baddeleyite-type hafnium dioxide, Br incorporated on the O sublattice, on O bonded to 3 Hf at 2.08 Å on average, magnetization 0 μB per cell at charge +1 and 1 μB per cell at charge 0 / DD-r2SCAN / mass-weighted lattice relaxation ΔQ between the +1 and 0 charge states: 2.51 amu^½ Å / maximum atomic displacement between charge states +1 and 0: 0.18 Å
magnesia in No. 225, (110) facet, Mg atom 1.36 Å beneath the outermost atom of a relaxed 1×1 slab, Mg–O-terminated on both sides, thickness 16.3 Å, interlayer spacing 1.48 Å at the cleavage plane / r²SCAN / outward displacement from the ideal bulk position: 0.08 Å / lateral displacement relative to the bulk-terminated position: 0.00 Å / Bader charge: 1.66 e / shortest Mg-O interatomic distance: 2.015 Å
metathesis reaction ScCl<sub>3</sub> + SiH<sub>2</sub>I<sub>2</sub> → ScCl<sub>2</sub>I + SiH<sub>2</sub>ClI in the gas phase / ωB97M-V//ωB97X-D3(BJ) / κ<sub>Eck</sub> at 100 °C for the highest-lying TS: 1 / κ<sub>Eck</sub> at 200 °C for the highest-lying TS: 1 / κ<sub>Eck</sub> at 300 °C for the highest-lying TS: 1 / κ<sub>Eck</sub> at 400 °C for the highest-lying TS: 1
wurtzite gallium(III) nitride in No. 186, Ti interstitial defect, most stable geometry for each charge state / HSE06 (remark: not checked against measurements) / thermodynamic transition level ε(+3/+2) relative to the valence band maximum at a hydrostatic volumetric strain of -1.5%: 1.869 eV / thermodynamic transition level ε(+3/+2) relative to the valence band maximum at a hydrostatic volumetric strain of +1.5%: 1.940 eV / CTL (+3/+2) referenced to the valence band edge, -2% in-plane biaxial strain on (001): 1.862 eV / CTL (+3/+2) referenced to the valence band edge, +2% in-plane biaxial strain on (001): 1.815 eV / ε(+3/+2) − E<sub>VBM</sub> for the lowest-energy orientation under [100] uniaxial stress at -1% strain: 1.859 eV / ε(+3/+2) − E<sub>VBM</sub> for the lowest-energy orientation under [100] uniaxial stress at +1% strain: 1.877 eV
H2S adsorbed on bare Ru(0001), coverage 0.99 per nm², intact / r2SCAN+rVV10 (remark: at best metastable, as a reacted form is lower in r2SCAN+rVV10) / Bader charge on the adsorbate (net, positive for electron loss): -0.03 e / work function change upon adsorption: -0.76 eV
gaseous GaMe(OH)2, name: dihydroxo(methyl)gallium / ωB97M-V//ωB97X-D3(BJ) (remark: not checked against measurements) / ionization energy without geometry relaxation: 11.04 eV / adiabatic ionisation energy: 10.02 eV / electron affinity (adiabatic): 0.14 eV / vertical detachment energy of the anion: 1.17 eV
P42/nmc-phase Hf<sub>0.5</sub>Zr<sub>0.5</sub>O<sub>2</sub> whose cation sites are 6.25% Ga and whose O sites are 1.56% vacant, the vacancies compensating the dopant, film constrained in plane to the (111) net of the polar phase, biaxially strained by +2%, own lowest-energy orientation, alloy modeled by one Hf<sub>15</sub>Zr<sub>15</sub>Ga<sub>2</sub>O<sub>63</sub> SQS / PBEsol (remark: the same calculation in r2SCAN+rVV10 missed its lab check; the tetragonal cell is distorted, and is tetragonal only on average) / energy relative to the polar orthorhombic Pca2_1 film: 4.3 meV per formula unit
lone Ti atom on a free-standing 1H-MoS<sub>2</sub> sheet, one layer thick, with Nb substituting for one Mo / RPBE on r2SCAN+rVV10 geometries (remark: not checked against measurements; assumes that the spin changes freely) / energy barrier for passing through the monolayer from the landing site: 3.40 eV